DFT-HSE06 predicts that monoclinic Mo₃Bi₁₀O₂₄ in C2, monoclinic has a calculated least direct gap of 3.82 eV.